{"compound": "MgTaCo2", "space_group": "Fm-3m, cubic", "method": "PET-OMat-S (machine-learned potential)", "remark": "without LO-TO splitting", "maximum zone-center phonon frequency (no LO-TO splitting) [cm⁻¹]": 336}
{"compound": "AlGa3AsSb3", "space_group": "P3m1, trigonal", "method": "PET-OMat-S (machine-learned potential)", "remark": "without LO-TO splitting", "maximum zone-center phonon frequency (no LO-TO splitting) [cm⁻¹]": 315}
{"compound": "CsMgIrCl6", "space_group": "P312", "method": "PBEsol", "remark": "without LO-TO splitting", "maximum zone-center phonon frequency (no LO-TO splitting) [cm⁻¹]": 330}
{"compound": "Sn3SiO8", "space_group": "I-42m", "method": "MACE-MPA-0 (machine-learned potential)", "remark": "without LO-TO splitting", "maximum zone-center phonon frequency (no LO-TO splitting) [cm⁻¹]": 796}
{"compound": "CdHg2Zn2Te5", "space_group": "R3m", "method": "SevenNet-l3i5 (machine-learned potential)", "remark": "without LO-TO splitting", "maximum zone-center phonon frequency (no LO-TO splitting) [cm⁻¹]": 167}
{"compound": "B2 AuY", "method": "PBEsol", "remark": "without LO-TO splitting", "maximum zone-center phonon frequency (no LO-TO splitting) [cm⁻¹]": 105}
{"compound": "Co2O3", "space_group": "Ia-3, cubic", "method": "r²SCAN", "remark": "without LO-TO splitting", "maximum zone-center phonon frequency (no LO-TO splitting) [cm⁻¹]": 725}
{"compound": "CS14", "space_group": "R-3m", "system": "at 1 GPa", "method": "rVV10", "remark": "without LO-TO splitting", "maximum zone-center phonon frequency (no LO-TO splitting) [cm⁻¹]": 1483}
{"compound": "CaCdC2O6", "space_group": "R-3, rhombohedral", "method": "PBEsol", "remark": "without LO-TO splitting", "maximum zone-center phonon frequency (no LO-TO splitting) [cm⁻¹]": 1406}
{"compound": "Ga4AlN2As3", "space_group": "Imm2, orthorhombic", "method": "PBEsol", "remark": "without LO-TO splitting", "maximum zone-center phonon frequency (no LO-TO splitting) [cm⁻¹]": 505}
{"compound": "NbVSi3C5", "space_group": "P3m1", "method": "SevenNet-l3i5 (machine-learned potential)", "remark": "without LO-TO splitting", "maximum zone-center phonon frequency (no LO-TO splitting) [cm⁻¹]": 830}
{"compound": "Cd4SSe2Te", "space_group": "P4/mmm", "method": "MACE-MPA-0 (machine-learned potential)", "remark": "without LO-TO splitting", "maximum zone-center phonon frequency (no LO-TO splitting) [cm⁻¹]": 232}
{"compound": "Zr3Cr2C2N3", "space_group": "I4mm, tetragonal", "method": "PET-OMat-S (machine-learned potential)", "remark": "without LO-TO splitting", "maximum zone-center phonon frequency (no LO-TO splitting) [cm⁻¹]": 709}
{"compound": "MgSnO3", "space_group": "R32, rhombohedral", "method": "PBEsol", "remark": "without LO-TO splitting", "maximum zone-center phonon frequency (no LO-TO splitting) [cm⁻¹]": 636}
{"compound": "Na3Mn2AsO6", "space_group": "C2/m, monoclinic", "method": "SevenNet-0 (machine-learned potential)", "remark": "without LO-TO splitting", "maximum zone-center phonon frequency (no LO-TO splitting) [cm⁻¹]": 544}
{"compound": "Hf2Co6B", "space_group": "Fm-3m, cubic", "method": "MACE-MPA-0 (machine-learned potential)", "remark": "without LO-TO splitting", "maximum zone-center phonon frequency (no LO-TO splitting) [cm⁻¹]": 571}
{"compound": "Sc4PtNi2In", "space_group": "R-3m, rhombohedral", "method": "MACE-MPA-0 (machine-learned potential)", "remark": "without LO-TO splitting", "maximum zone-center phonon frequency (no LO-TO splitting) [cm⁻¹]": 216}
{"compound": "Hg3ZnSTe3", "space_group": "R3m", "method": "Stillinger-Weber (force field)", "remark": "without LO-TO splitting", "maximum zone-center phonon frequency (no LO-TO splitting) [cm⁻¹]": 382}
{"compound": "ZrFe2B4", "space_group": "Immm, orthorhombic", "method": "SevenNet-0 (machine-learned potential)", "remark": "without LO-TO splitting", "maximum zone-center phonon frequency (no LO-TO splitting) [cm⁻¹]": 758}
{"compound": "CuNiAl", "space_group": "P3m1, trigonal", "method": "EAM (force field)", "remark": "without LO-TO splitting", "maximum zone-center phonon frequency (no LO-TO splitting) [cm⁻¹]": 300}
{"compound": "TaPd12", "space_group": "Im-3, cubic", "method": "PET-OMat-S (machine-learned potential)", "remark": "without LO-TO splitting", "maximum zone-center phonon frequency (no LO-TO splitting) [cm⁻¹]": 210}
{"compound": "ZrIr2Si2", "space_group": "I4/mmm, tetragonal", "method": "r²SCAN", "remark": "without LO-TO splitting", "maximum zone-center phonon frequency (no LO-TO splitting) [cm⁻¹]": 569}
{"compound": "NaLiGeTeO6", "space_group": "R3, rhombohedral", "method": "SevenNet-l3i5 (machine-learned potential)", "remark": "without LO-TO splitting", "maximum zone-center phonon frequency (no LO-TO splitting) [cm⁻¹]": 670}
{"compound": "C4H3Cl2NS", "space_group": "P21/c, monoclinic", "method": "PET-OMAD-S+D3(BJ) (machine-learned potential)", "remark": "without LO-TO splitting", "maximum zone-center phonon frequency (no LO-TO splitting) [cm⁻¹]": 3129}